When AgIrO6PdPt (R3, rhombohedral) is calculated with optB86b-vdW, the electronic density of states near the Fermi level (within about 0.4 eV) is 0.642 states/eV per atom and the formation energy referenced to the R3 phases of IrPt2AgO6 and IrPd2AgO6 is 9.322 meV per atom.

When a neutral missing Ag atom (VAg) in Ag2BPd6 (Fm-3m, cubic) (36-atom simulation cell) is calculated with r2SCAN (remark: doubtful), the electronic density of states near the Fermi level (within about 0.4 eV) is 0.546 states/eV per atom.

We ran optB88-vdW on a neutral Pd-on-In antisite defect (PdIn) in In4Pd2Rh (I4/mmm, tetragonal) (28-atom simulation cell) and found that its electronic density of states near the Fermi level (within about 0.4 eV) is 0.456 states/eV per atom.

We ran SCAN+rVV10 on TaWMo5 (I4mm) and found that its electronic density of states near the Fermi level (within about 0.4 eV) is 0.454 states/eV per atom.

When a neutral Co-on-Cu antisite defect (CoCu) in CoCuLa2O6 (R-3, rhombohedral) (40-atom simulation cell) is calculated with r2SCAN (remark: doubtful: the cells may be in different spin or electronic states, so their differences needn't come from the stated change), the electronic density of states near the Fermi level (within about 0.4 eV) is 0.221 states/eV per atom, the spin polarisation of the electronic states near the Fermi level is -25.94 %, the total spin magnetic moment of the cell is 7.676 Bohr magnetons and the largest local spin magnetic moment μ_spin is 2.754 Bohr magnetons.

We ran PBEsol on N7Nb2Ti3W2 (P3m1, trigonal) and found that its electronic density of states near the Fermi level (within about 0.4 eV) is 0.376 states/eV per atom, its Voigt–Reuss–Hill shear modulus is 217.3 GPa, its isotropic Young's modulus in the Voigt–Reuss–Hill (VRH) scheme is 533.6 GPa, its elastic stiffness constant C11 is 608.3 GPa, its elastic stiffness constant C12 is 211.1 GPa and its elastic stiffness constant C13 is 134.5 GPa.

When substitutional P on the N site (PN) (site 2 of 2) in N6TaTi2Zr3 (C2/m, monoclinic) (site fraction 1/18) is calculated with r²SCAN+SOC, the electronic density of states near the Fermi level (within about 0.4 eV) is 0.393 states/eV per atom.

We ran r²SCAN+rVV10 on substitutional Pd on the Au site (PdAu) (8-fold site) in Au3Ca2SnZn4 (C222, orthorhombic) (site fraction 1/9) and found that its electronic density of states near the Fermi level (within about 0.4 eV) is 0.382 states/eV per atom.

When substitutional Pb on the Zr site (PbZr) in LaN2Zr (R-3m, rhombohedral) (site fraction 1/7) is calculated with BEEF-vdW, the electronic density of states near the Fermi level (within about 0.4 eV) is 0.287 states/eV per atom.

We ran mBEEF on Al6CrFe4 (Immm, orthorhombic) and found that its electronic density of states near the Fermi level (within about 0.4 eV) is 0.499 states/eV per atom, its spin polarisation of the electronic states near the Fermi level is -26.86 % and its largest local spin magnetic moment μ_spin is 3.243 Bohr magnetons.

We ran LAK on ordered ScAs0.5Sb0.5 (R-3m, rhombohedral) and found that its electronic density of states near the Fermi level (within about 0.4 eV) is 0.165 states/eV per atom.

We ran HSE06 on Pt4S5Te3 (Pm) and found that its electronic density of states near the Fermi level (within about 0.4 eV) is 0.124 states/eV per atom.